r2SCAN predicts that Fe18ReGe17 (P-62m, no. 189) has an electronic density of states near the Fermi level (within about 0.4 eV) of 0.546 states/eV per atom, a degree of spin polarisation around E_F of -11.61 % and a largest atomic spin magnetic moment of 2.412 μB. SCAN+rVV10 predicts that a neutral C interstitial in Co8Ni (I4/mmm) (27-atom cell) has an electronic density of states near the Fermi level (within about 0.4 eV) of 0.834 states/eV per atom, a degree of spin polarisation around E_F of -64.83 %, a M_tot per cell of 43.33 μB and a largest atomic spin magnetic moment of 1.906 μB. HSE03 gives La8As5P (I-4) an electronic density of states near the Fermi level (within about 0.4 eV) of 0.778 states/eV per atom. HSE06 predicts that an arsenic dopant on a silicon site (site 2 of 3) in Sr2Pd3ZnSi4 (P-4m2, no. 115) (5% As) has an electronic density of states near the Fermi level (within about 0.4 eV) of 0.324 states/eV per atom. r2SCAN predicts that an aluminum dopant on a niobium site in Zr3NbTe8 (R-3m, no. 166) (1 in 4) has an electronic density of states near the Fermi level (within about 0.4 eV) of 0.386 states/eV per atom. r²SCAN+rVV10 gives a neutral lithium interstitial defect in MoReS3Te (Pm, no. 6) (24-atom cell) an electronic density of states near the Fermi level (within about 0.4 eV) of 0.386 states/eV per atom. PBEsol predicts that neutral antisite scandium on the indium sublattice in ScIrCoIn (F-43m, no. 216) (32-atom cell) (remark: doubtful) has an electronic density of states near the Fermi level (within about 0.4 eV) of 0.448 states/eV per atom. OFR2 predicts that a cadmium dopant on an indium site in Mg5PdIn (P4/mmm, no. 123) (1 in 4) has an electronic density of states near the Fermi level (within about 0.4 eV) of 0.369 states/eV per atom. HSE06 gives SrSc2In3 (P4/mmm, no. 123) an electronic density of states near the Fermi level (within about 0.4 eV) of 0.513 states/eV per atom. PBEsol gives a lithium dopant on a magnesium site (8-fold site) in Mg5Au3 (P6_3/mcm, no. 193) (1 in 20) (remark: doubtful) an electronic density of states near the Fermi level (within about 0.4 eV) of 0.313 states/eV per atom. optB88-vdW predicts that a tungsten dopant on a tin site in Pd2Sn (Pnma, no. 62) (1 in 8) has an electronic density of states near the Fermi level (within about 0.4 eV) of 0.501 states/eV per atom. PBEsol gives neutral antisite magnesium on the zinc sublattice (site 3 of 3) in MgPd6Zn5 (Cmmm, no. 65) (36-atom cell) an electronic density of states near the Fermi level (within about 0.4 eV) of 0.241 states/eV per atom.